Computed values

cubic Ir(775) slab (Fm-3m), unreconstructed, vicinal to (111) by RPBE on rescaled PBEsol geometries (remark: not checked against measurements) -> surface energy 2.24 J/m2
substrate-free HfO₂ film with a thickness of 8 cation layers, cut parallel to the (110) plane of the polar Pca21 crystal, polar axis c, with 5 H2O taken up on each face per 36 Å² cell by r²SCAN on r²SCAN+rVV10 geometries (remark: the same calculation in r2SCAN+rVV10 missed its lab check) -> surface energy (mean of both faces, relative to the crystal and free H2O at 0 K) -0.90 J/m2, energy change from the bare film (per H2O taken up, negative if favorable) -1.241 eV
substrate-free ZrO₂ film with a thickness of 8 cation layers, cut parallel to the (101) plane of the polar Pca21 crystal, polar axis c, with 4 H2O taken up on each face and 1 × (H⁺ taken off on the positive face and H⁺ added on the negative face) per 37 Å² cell by r²SCAN on r²SCAN+rVV10 geometries (remark: not checked against measurements) -> surface energy (mean of both faces, relative to the crystal and free H2O at 0 K) -0.48 J/m2, energy relative to the bulk monoclinic (P21/c) phase and free H2O at 0 K -89.9 meV per cation, energy of the crystal that it was cut from relative to the bulk monoclinic (P21/c) phase 50.0 meV per cation, energy change from the bare film (per cell, taking up H2O, negative if favorable) -11.038 eV
free-standing (100) slab of monoclinic (P21/c) Hf₀.₅Zr₀.₅O₂ with 6 cation layers, Hf and Zr in alternate planes, in-plane lattice relaxed, with areas as cut, bare by r²SCAN+rVV10 (remark: not checked against measurements) -> surface energy (mean of both faces) 2.06 J/m2, energy relative to the bulk monoclinic (P21/c) phase 588.2 meV per cation, magnitude of the difference between its faces' vacuum levels 0.00 eV
Mo5Si3 (I4/mcm), (110) surface, outer planes as cut: Si/Mo2/Si2/Mo2 at depths of 0.0/0.1/1.1/2.1 Å, axes: 9.7 × 9.7 × 4.9 Å by rev-vdW-DF2 (remark: not checked against measurements) -> surface energy (at mid-range chemical potentials) 2.83 J/m2, surface energy (Si-poor limit) 2.86 J/m2, surface energy (Si-rich limit) 2.79 J/m2
cubic Al(243) slab (Fm-3m), unreconstructed, vicinal to (111) by LDA on rescaled PBEsol geometries (remark: not checked against measurements) -> surface energy 1.13 J/m2; vs measured: Al (Fm-3m): mean surface energy 1.14 J/m² (at 23-32% of melting temperature, possibly oxidized surface, void annealing)
tetragonal Al2 Cu1(211) slab (I4/mcm), outer planes as cut: Al/Cu/Cu/Al at depths of 0.0/0.2/1.4/1.6 Å, axes: 6.0 × 6.0 × 4.9 Å by rev-vdW-DF2 (remark: not checked against measurements; the surface reconstructs far from this termination) -> surface energy (at mid-range chemical potentials) 1.71 J/m2, surface energy (Al-poor limit) 1.70 J/m2, surface energy (Al-rich limit) 1.72 J/m2
cubic Al1 Pd1(110) slab (P2₁3), outer planes as cut: AlPd/Al/Al/AlPd at depths of 0.0/0.7/1.1/1.7 Å by optB88-vdW//rev-vdW-DF2 (remark: not checked against measurements) -> surface energy (at mid-range chemical potentials) 1.80 J/m2
a free-standing (100) film of 8 cation layers cut from rock salt (Fm-3m) MgO, 2×2 cell, with 1 × (O added as a peroxide) on each face per 35 Å² cell by r²SCAN on r²SCAN+rVV10 geometries (remark: not checked against measurements) -> surface energy (mean of both faces, relative to the crystal and free O2 at 0 K) 1.47 J/m2, energy relative to the bulk rock salt (Fm-3m) phase and free O2 at 0 K 201.0 meV per cation, energy change from the bare film (per O added as a peroxide, taking up O2, negative if favorable) 0.816 eV, magnitude of the difference between its faces' vacuum levels 0.00 eV
freestanding rutile-type TiO₂ (P42/mnm) nanosheet with (001) faces and a thickness of 3 cation layers, bare, held to its symmetry by r²SCAN+rVV10 (remark: not checked against measurements; keeps its phase only while its symmetry is held) -> surface energy (mean of both faces) 2.42 J/m2, energy above the lowest structure found for this film 324 meV per cation, magnitude of the difference between its faces' vacuum levels 0.00 eV
unsupported (001) thin film of β-phase (C2/m) Ga₂O₃ with a thickness of 4 cation layers, indexed on a 12.2 × 3.0 × 5.8 Å cell, bare by r²SCAN on r²SCAN+rVV10 geometries (remark: not checked against measurements; it may have no barrier to the lower form; only metastable) -> surface energy (mean of both faces) 1.83 J/m2, energy relative to the bulk β (C2/m) phase 532.9 meV per cation, magnitude of the difference between its faces' vacuum levels 1.43 eV
cubic Rh (Fm-3m), (7 -1 1) face, unreconstructed, vicinal to (100) by LDA on rescaled PBEsol geometries (remark: not checked against measurements) -> surface energy 3.14 J/m2
freestanding rutile-type SnO₂ (P42/mnm) nanosheet with (110) faces and a thickness of 4 cation layers, 2×1 cell, with 2 × (O replaced by NH) on each face per 43 Å² cell by r²SCAN+rVV10 (remark: not checked against measurements) -> surface energy (mean of both faces, relative to the crystal and free NH3 and H2O at 0 K) 1.70 J/m2, energy relative to the bulk rutile (P42/mnm) phase and free NH3 and H2O at 0 K 568.5 meV per cation, energy change from the bare film (per O replaced by NH, taking up NH3 and giving off H2O, negative if favorable) 0.241 eV
free-standing (01-11) film of 8 cation layers cut from hexagonal (P-3m1) La2O3, indexed on a 3.9 × 3.9 × 6.1 Å cell, bare by LDA on r²SCAN+rVV10 geometries (remark: not checked against measurements) -> surface energy (mean of both faces) 0.86 J/m2, energy relative to the bulk hexagonal (P-3m1) phase 182.9 meV per cation, magnitude of the difference between its faces' vacuum levels 0.00 eV
Mo3Al (Pm-3n), (100) surface, outer planes as cut: AlMo2/Mo/AlMo2/Mo at depths of 0.0/1.2/2.5/3.7 Å by rev-vdW-DF2 (remark: not checked against measurements) -> surface energy (at mid-range chemical potentials) 2.85 J/m2, surface energy (Al-poor limit) 2.88 J/m2, surface energy (Al-rich limit) 2.82 J/m2
NiSi2, (331) surface, fluorite structure, unreconstructed, terrace ending in a whole Si-Ni-Si layer, vicinal to (111), second lowest-energy edge termination in PBEsol at midway chemical potentials, whose least coordinated atom is Ni with 4 neighbours, with 1 fewer Si atom per period than the crystal and its terraces would have by DFT (PBEsol) (remark: not checked against measurements) -> surface energy (chemical potentials midway between the pure elements' limits) 1.57 J/m2
WAl5 (P6322), (0001) surface, outer planes as cut: Al2W/Al3/Al2W/Al3 at depths of 0.0/2.2/4.4/6.6 Å by RPBE//rev-vdW-DF2 (remark: not checked against measurements) -> surface energy (at mid-range chemical potentials) 1.80 J/m2
tetragonal Al3 V1(001) slab (I4/mmm), outer planes as cut: AlV/Al2/AlV/Al2 at depths of 0.0/2.1/4.1/6.2 Å, axes: 3.8 × 3.8 × 8.3 Å by rev-vdW-DF2 (remark: not checked against measurements) -> surface energy (at mid-range chemical potentials) 2.42 J/m2, surface energy (Al-poor limit) 2.22 J/m2, surface energy (Al-rich limit) 2.62 J/m2
CoSi2 (Fm-3m), (111) surface, outer planes as cut: Si/Si/Co/Si at depths of 0.0/1.5/2.3/3.1 Å by optB88-vdW//rev-vdW-DF2 (remark: not checked against measurements) -> surface energy (at mid-range chemical potentials) 1.93 J/m2
trigonal Al3 Ni2(10-12) slab (P-3m1), outer planes as cut: AlNi/Al/AlNi/AlNi at depths of 0.0/0.7/1.5/2.0 Å, axes: 4.0 × 4.0 × 4.9 Å by rev-vdW-DF2 (remark: not checked against measurements) -> surface energy 2.32 J/m2
orthorhombic Pt1 Si1(001) slab (Pnma), outer planes as cut: Si/Si/Pt/Pt at depths of 0.0/1.0/1.7/2.3 Å, axes: 5.7 × 3.6 × 6.0 Å by RPBE//rev-vdW-DF2 (remark: not checked against measurements) -> surface energy (at mid-range chemical potentials) 1.60 J/m2
freestanding Al₂O₃ thin film with (010) surfaces and 7 cation layers derived from the bulk θ structure (C2/m), indexed on a 11.8 × 2.9 × 5.6 Å cell, bare by LDA on r²SCAN+rVV10 geometries (remark: not checked against measurements; it may have no barrier to the lower form; only metastable) -> surface energy (mean of both faces) 2.30 J/m2, energy relative to the bulk α (corundum, R-3c) phase 783.8 meV per cation, magnitude of the difference between its faces' vacuum levels 0.00 eV
cubic Cu(430) slab (Fm-3m), unreconstructed, vicinal to (110) by r²SCAN+rVV10 on rescaled PBEsol geometries (remark: not checked against measurements) -> surface energy 2.15 J/m2; vs measured: Cu (Fm-3m): mean surface energy 1.725 J/m² (crystal-vapor)
IrSi (Pnma), (111) surface, outer planes as cut: Si/Ir/Ir/Si at depths of 0.0/0.8/1.1/1.9 Å, axes: 5.6 × 3.3 × 6.3 Å by RPBE//rev-vdW-DF2 (remark: not checked against measurements; the surface reconstructs far from this termination) -> surface energy 1.95 J/m2